DFT (PBEsol) run on bare rutile SnO2(110), band of the antisymmetric Sn-O stretch of O bonded to Mo and three Sn (mixed with the Sn-O stretch of O bonded to Mo and Sn; the lower in wavenumber of 2 such; one mode per cell) at the reacting site after the step MoO2Cl2 → MoO2Cl* + Cl*, 1.3 nm² cell (remark: the product may have lower forms) finished: average bond length for the stretching mode = 2.108 Å
DFT (PBEsol) run on hydroxylated (0001) surface of hexagonal La2O3 with 10.0 OH groups per square nanometer, band of the O-H stretch of weakly hydrogen-bonded OH bonded to two La (one mode per cell) at the reacting site before the step O-H* + MoO2Cl2 → O-MoO2Cl* + HCl, slab model with a cell area of 1.2 nm² (remark: one of several forms of this termination) finished: average bond length for the stretching mode = 0.973 Å
rev-vdW-DF2 run on amorphous InGaZnO4 surface with 6.9 OH groups per nm², band of the Zr-O stretch of OH bonded to In and Zr (one mode per cell) at the reacting site before the step O-ZrCl3* + H2O → O-ZrCl2(OH)* + HCl (earlier: ZrCl4 binds at O-H and loses Cl as HCl), slab model with a cell area of 1.2 nm² (remark: one small patch, and a learned potential made the glass; other bonds also changed, which the equation doesn't show) finished: average bond length for the stretching mode = 2.018 Å
r2SCAN+rVV10 run on Si0.5Ge0.5(100)-(2×1), with one H on each dimer atom, band of the Ge-H stretch of GeH bonded to three Si (one mode per cell) at the reacting site before the step Si-H* + Hf(NEtMe)4 → Si-Hf(NEtMe)3* + HNEtMe, 1.2 nm² cell (remark: one random arrangement of the alloy) finished: average bond length for the stretching mode = 1.539 Å, Cartesian force constant of the bonded pair projected onto the bond axis = 15.0 eV/Å²
rev-vdW-DF2 run on bare (0001) surface of β-Si3N4, band of the antisymmetric Si-N stretch of N bonded to three Si (mixed with the skeletal bend at Si bonded to three C and N; the higher in wavenumber of 2 such; one mode per cell) at the reacting site after the step SiMe3(NMe2) → SiMe3* + NMe2*, slab model with a cell area of 1.5 nm² (remark: the product may have lower forms) finished: average bond length for the stretching mode = 1.758 Å
r2SCAN+rVV10 run on Si(100)-(2×1):H,OH (one of each per dimer, OH at the same end of every dimer in a row), band of the O-H stretch of hydrogen-bonded OH bonded to Si (one mode per cell) at the reacting site before the step O-H* + O-MoO2Cl* → (O)2MoO2* + HCl (earlier: MoO2Cl2 binds at O-H and loses Cl as HCl), slab model with a cell area of 1.2 nm² finished: average bond length for the stretching mode = 0.972 Å, Cartesian force constant of the bonded pair projected onto the bond axis = 43.9 eV/Å², H-bond length d(H···O) = 1.87 Å
r2SCAN+rVV10 run on hydroxylated m-HfO2(-111) with 2.3 terminal and 2.3 bridging OH groups per nm², band of the antisymmetric Hf-O stretch of O bonded to three Hf and W (mixed with the Hf-F stretch of F bonded to Hf and W; one mode per cell) at the reacting site after the step O-H* + WF6 → O-WF5* + HF, slab model with a cell area of 1.3 nm² (remark: other bonds also changed, which the equation doesn't show; the product may have lower forms) finished: average bond length for the stretching mode = 2.284 Å, Cartesian force constant of the bonded pair projected onto the bond axis = 0.9 eV/Å², proportion of the band due to the named motion = 68 %
r2SCAN+rVV10 run on (101) face of α-cristobalite SiO2 bearing 2.4 –OSi(CH3)3 and 2.4 –OH groups per square nanometer, band of the symmetric Si-C stretch of CH3 bonded to Si (mixed with the symmetric Si-O stretch of O bonded to two Si; 4 modes per cell), slab model with a cell area of 1.6 nm² (remark: one of several forms of this termination) finished: average bond length for the stretching mode = 1.860 Å, Cartesian force constant of the bonded pair projected onto the bond axis = 15.2 eV/Å²